Simulation summary

| compound | system | functional | remark | result |
|---|---|---|---|---|
| an isolated pair of neutral H and Ga atoms | lowest electronic state found, spin-unrestricted | scalar-relativistic r2SCAN | - | number of excess majority-spin electrons at a distance of 0.6 Å 2; number of excess majority-spin electrons at a distance of 0.7 Å 0.00; number of excess majority-spin electrons at a distance of 0.8 Å 0.00; number of excess majority-spin electrons at a distance of 0.9 Å 0.00; number of excess majority-spin electrons at a distance of 1 Å 0.00; number of excess majority-spin electrons at a distance of 1.1 Å 0.00 |
| isolated neutral H–Rh atom pair | lowest electronic state found, spin-unrestricted | scalar-relativistic ωB97M-V | unlike r2SCAN's | number of excess majority-spin electrons at a distance of 0.3 Å 0.00; number of excess majority-spin electrons at a distance of 0.35 Å 0.00 |
| an isolated pair of neutral Ti and Cr atoms | lowest electronic state found, spin-unrestricted | scalar-relativistic r2SCAN | - | number of excess majority-spin electrons at a distance of 1.1 Å 0.00; number of excess majority-spin electrons at a distance of 1.2 Å 0.00; number of excess majority-spin electrons at a distance of 1.3 Å 2; number of excess majority-spin electrons at a distance of 1.4 Å 2; number of excess majority-spin electrons at a distance of 1.5 Å 2 |
| isolated neutral Si–Ru atom pair | lowest electronic state found, spin-unrestricted | scalar-relativistic LDA | unlike r2SCAN's | number of excess majority-spin electrons at a distance of 0.5 Å 0.00; number of excess majority-spin electrons at a distance of 1.5 Å 0.00; number of excess majority-spin electrons at a distance of 1.6 Å 0.00 |
| isolated neutral Na–Y atom pair | lowest electronic state found, spin-unrestricted | scalar-relativistic Hartree-Fock | unlike r2SCAN's | number of excess majority-spin electrons at a distance of 0.7 Å 4; number of excess majority-spin electrons at a distance of 0.8 Å 4; number of excess majority-spin electrons at a distance of 0.9 Å 4; number of excess majority-spin electrons at a distance of 1 Å 2; number of excess majority-spin electrons at a distance of 1.1 Å 2; number of excess majority-spin electrons at a distance of 1.2 Å 2 |
| isolated neutral Be–Zr atom pair | lowest electronic state found, spin-unrestricted | scalar-relativistic ωB97M-V | unlike r2SCAN's | number of excess majority-spin electrons at a distance of 0.1 Å 2; number of excess majority-spin electrons at a distance of 0.2 Å 2; number of excess majority-spin electrons at a distance of 0.4 Å 0.00; number of excess majority-spin electrons at a distance of 1.8 Å 2 |
| an isolated pair of neutral Cl and Cs atoms | lowest electronic state found, spin-unrestricted | scalar-relativistic r2SCAN | - | number of excess majority-spin electrons at a distance of 0.25 Å 2; number of excess majority-spin electrons at a distance of 0.35 Å 0.00; number of excess majority-spin electrons at a distance of 0.4 Å 0.00; number of excess majority-spin electrons at a distance of 0.45 Å 0.00; number of excess majority-spin electrons at a distance of 0.5 Å 2; number of excess majority-spin electrons at a distance of 0.6 Å 2 |
| an isolated pair of neutral Cl and Nb atoms | lowest electronic state found, spin-unrestricted | scalar-relativistic LDA | unlike r2SCAN's | number of excess majority-spin electrons at a distance of 0.35 Å 2; number of excess majority-spin electrons at a distance of 1.1 Å 0.00; number of excess majority-spin electrons at a distance of 1.3 Å 2; number of excess majority-spin electrons at a distance of 1.4 Å 2; number of excess majority-spin electrons at a distance of 1.5 Å 2; number of excess majority-spin electrons at a distance of 1.6 Å 2 |
| an isolated pair of neutral Kr and Ru atoms | lowest electronic state found, spin-unrestricted | scalar-relativistic Hartree-Fock | the basis may hold a barely bound electron too tightly; unlike r2SCAN's | number of excess majority-spin electrons at a distance of 0.35 Å 2 |
| an isolated pair of neutral Sr and Os atoms | lowest electronic state found, spin-unrestricted | scalar-relativistic r2SCAN | - | number of excess majority-spin electrons at a distance of 0.35 Å 2; number of excess majority-spin electrons at a distance of 0.4 Å 2; number of excess majority-spin electrons at a distance of 0.45 Å 0.00; number of excess majority-spin electrons at a distance of 0.5 Å 0.00; number of excess majority-spin electrons at a distance of 0.6 Å 0.00; number of excess majority-spin electrons at a distance of 0.7 Å 0.00 |
| isolated neutral Ge–W atom pair | lowest electronic state found, spin-unrestricted | scalar-relativistic LDA | unlike r2SCAN's | number of excess majority-spin electrons at a distance of 2 Å 2; number of excess majority-spin electrons at a distance of 2.2 Å 2 |
| an isolated pair of neutral I and Ta atoms | lowest electronic state found, spin-unrestricted | scalar-relativistic MP2 | unlike r2SCAN's | number of excess majority-spin electrons at a distance of 1.5 Å 2; number of excess majority-spin electrons at a distance of 1.6 Å 2; number of excess majority-spin electrons at a distance of 1.8 Å 2; number of excess majority-spin electrons at a distance of 2.2 Å 2 |
| an isolated pair of neutral He and Mo atoms | lowest electronic state found, spin-unrestricted | scalar-relativistic Hartree-Fock | unlike r2SCAN's | number of excess majority-spin electrons at a distance of 0.45 Å 4; number of excess majority-spin electrons at a distance of 0.5 Å 4; number of excess majority-spin electrons at a distance of 0.6 Å 4; number of excess majority-spin electrons at a distance of 0.7 Å 4; number of excess majority-spin electrons at a distance of 0.8 Å 4; number of excess majority-spin electrons at a distance of 1.3 Å 6 |
| isolated neutral K–W atom pair | lowest electronic state found, spin-unrestricted | scalar-relativistic r2SCAN | - | number of excess majority-spin electrons at a distance of 1.3 Å 3; number of excess majority-spin electrons at a distance of 1.4 Å 3; number of excess majority-spin electrons at a distance of 1.5 Å 3; number of excess majority-spin electrons at a distance of 1.6 Å 3; number of excess majority-spin electrons at a distance of 1.8 Å 5; number of excess majority-spin electrons at a distance of 2 Å 5 |
| isolated neutral Cl–Ir atom pair | lowest electronic state found, spin-unrestricted | scalar-relativistic r2SCAN | - | number of excess majority-spin electrons at a distance of 0.3 Å 0.00; number of excess majority-spin electrons at a distance of 0.35 Å 0.00; number of excess majority-spin electrons at a distance of 0.4 Å 0.00; number of excess majority-spin electrons at a distance of 0.45 Å 0.00; number of excess majority-spin electrons at a distance of 0.5 Å 0.00; number of excess majority-spin electrons at a distance of 0.6 Å 0.00 |
| isolated neutral C–Y atom pair | lowest electronic state found, spin-unrestricted | scalar-relativistic r2SCAN | - | number of excess majority-spin electrons at a distance of 1.5 Å 1; number of excess majority-spin electrons at a distance of 1.6 Å 1 |
| an isolated pair of neutral Y and W atoms | lowest electronic state found, spin-unrestricted | scalar-relativistic PBE0 | unlike r2SCAN's | number of excess majority-spin electrons at a distance of 1.8 Å 3 |
| isolated neutral V–Xe atom pair | lowest electronic state found, spin-unrestricted | scalar-relativistic r2SCAN | - | number of excess majority-spin electrons at a distance of 0.3 Å 1; number of excess majority-spin electrons at a distance of 0.35 Å 1; number of excess majority-spin electrons at a distance of 0.4 Å 3; number of excess majority-spin electrons at a distance of 0.45 Å 3; number of excess majority-spin electrons at a distance of 0.5 Å 3; number of excess majority-spin electrons at a distance of 0.6 Å 3 |
| isolated neutral B–Mn atom pair | lowest electronic state found, spin-unrestricted | scalar-relativistic Hartree-Fock | unlike r2SCAN's | number of excess majority-spin electrons at a distance of 0.45 Å 2; number of excess majority-spin electrons at a distance of 0.5 Å 2; number of excess majority-spin electrons at a distance of 0.8 Å 4; number of excess majority-spin electrons at a distance of 0.9 Å 4; number of excess majority-spin electrons at a distance of 1 Å 4; number of excess majority-spin electrons at a distance of 1.1 Å 4 |
| isolated neutral Co–Pb atom pair | lowest electronic state found, spin-unrestricted | scalar-relativistic r2SCAN | spin-contaminated, so the true ground state's may differ | number of excess majority-spin electrons at a distance of 1.8 Å 1; number of excess majority-spin electrons at a distance of 2 Å 1; number of excess majority-spin electrons at a distance of 2.2 Å 1 |
| isolated neutral Sb–Hf atom pair | lowest electronic state found, spin-unrestricted | scalar-relativistic r2SCAN | - | number of excess majority-spin electrons at a distance of 0.9 Å 1; number of excess majority-spin electrons at a distance of 1 Å 1; number of excess majority-spin electrons at a distance of 1.1 Å 3; number of excess majority-spin electrons at a distance of 1.2 Å 3; number of excess majority-spin electrons at a distance of 1.3 Å 3; number of excess majority-spin electrons at a distance of 1.4 Å 3 |
| an isolated pair of neutral H and Ta atoms | lowest electronic state found, spin-unrestricted | scalar-relativistic LDA | unlike r2SCAN's | number of excess majority-spin electrons at a distance of 1.3 Å 2; number of excess majority-spin electrons at a distance of 1.4 Å 2 |
| isolated neutral Mn–Mo atom pair | lowest electronic state found, spin-unrestricted | scalar-relativistic Hartree-Fock | unlike r2SCAN's | number of excess majority-spin electrons at a distance of 0.5 Å 3 |
| isolated neutral Fe–Kr atom pair | lowest electronic state found, spin-unrestricted | scalar-relativistic r2SCAN | - | number of excess majority-spin electrons at a distance of 0.6 Å 0.00; number of excess majority-spin electrons at a distance of 0.7 Å 0.00; number of excess majority-spin electrons at a distance of 0.8 Å 0.00; number of excess majority-spin electrons at a distance of 0.9 Å 0.00; number of excess majority-spin electrons at a distance of 1 Å 2; number of excess majority-spin electrons at a distance of 1.1 Å 2 |
| isolated neutral H–Mg atom pair | lowest electronic state found, spin-unrestricted | scalar-relativistic r2SCAN | - | number of excess majority-spin electrons at a distance of 0.6 Å 1; number of excess majority-spin electrons at a distance of 0.7 Å 1; number of excess majority-spin electrons at a distance of 0.8 Å 1; number of excess majority-spin electrons at a distance of 0.9 Å 1; number of excess majority-spin electrons at a distance of 1 Å 1; number of excess majority-spin electrons at a distance of 1.1 Å 1 |
| isolated neutral I–Pt atom pair | lowest electronic state found, spin-unrestricted | scalar-relativistic r2SCAN | - | number of excess majority-spin electrons at a distance of 0.4 Å 1; number of excess majority-spin electrons at a distance of 0.45 Å 1; number of excess majority-spin electrons at a distance of 0.5 Å 1; number of excess majority-spin electrons at a distance of 0.6 Å 3; number of excess majority-spin electrons at a distance of 0.7 Å 1; number of excess majority-spin electrons at a distance of 0.8 Å 1 |
| isolated neutral Ba–Tl atom pair | lowest electronic state found, spin-unrestricted | scalar-relativistic CCSD(T) | unlike r2SCAN's | number of excess majority-spin electrons at a distance of 0.8 Å 5; number of excess majority-spin electrons at a distance of 1 Å 3 |
| isolated neutral Lu–Os atom pair | lowest electronic state found, spin-unrestricted | scalar-relativistic r2SCAN | spin-contaminated, so the true ground state's may differ | number of excess majority-spin electrons at a distance of 0.45 Å 1; number of excess majority-spin electrons at a distance of 0.5 Å 1 |
| isolated neutral C–Cl atom pair | lowest electronic state found, spin-unrestricted | scalar-relativistic LDA | unlike r2SCAN's | number of excess majority-spin electrons at a distance of 0.2 Å 1 |
| isolated neutral Ne–Au atom pair | lowest electronic state found, spin-unrestricted | scalar-relativistic r2SCAN | - | number of excess majority-spin electrons at a distance of 1.2 Å 1; number of excess majority-spin electrons at a distance of 1.3 Å 1; number of excess majority-spin electrons at a distance of 1.4 Å 1; number of excess majority-spin electrons at a distance of 1.5 Å 1; number of excess majority-spin electrons at a distance of 1.6 Å 1; number of excess majority-spin electrons at a distance of 1.8 Å 1 |
| isolated neutral Co–Sr atom pair | lowest electronic state found, spin-unrestricted | scalar-relativistic r2SCAN | - | number of excess majority-spin electrons at a distance of 0.7 Å 1; number of excess majority-spin electrons at a distance of 0.8 Å 1; number of excess majority-spin electrons at a distance of 0.9 Å 1; number of excess majority-spin electrons at a distance of 1 Å 1; number of excess majority-spin electrons at a distance of 1.1 Å 1; number of excess majority-spin electrons at a distance of 1.2 Å 1 |
| isolated neutral Cr–Pb atom pair | lowest electronic state found, spin-unrestricted | scalar-relativistic Hartree-Fock | unlike r2SCAN's | number of excess majority-spin electrons at a distance of 2.4 Å 8 |